DFT results

crystal & case & method & remark & mean length of the stretching bonds [Å] & Cartesian force constant between the bond's two atoms (along the bond) [eV/Å²] & share of the named motion in the band [%] \\
\hline
amorphous SiO2 with 4.1 OH per nm² & band of the C-C stretch of CH2 bonded to C and N (mixed with the Si-O stretch of OH bonded to Si; one mode per cell) at the reacting site after the step O-H* + SiMe3(NC4H8) → O-SiMe2(NC4H8)* + CH4, 1.5 nm² cell & r²SCAN+rVV10 & one small patch, and a learned potential made the glass; the product may have lower forms & 1.522 & 17.1 & 19 \\